Calculations on the surface reaction AlH(CH3)2(ads) → Al(CH3)2(ads) + H(ads) on Al/Sc-terminated Al3Sc(111) initially covered with 8.6 Cl adatoms per nm² (supercell area of 1.16 nm²) with rev-vdW-DF2 (remark: the saddle has no imaginary mode on a rigid slab; the layer rearranges into a higher form than its reference, and a lower one may exist) yield a Al-H distance in the transition state (breaking bond) of 2.26 Å, a net Bader charge on the adsorbate in the transition state of 0.01 e and a zero-point correction to the forward barrier of -0.03 eV.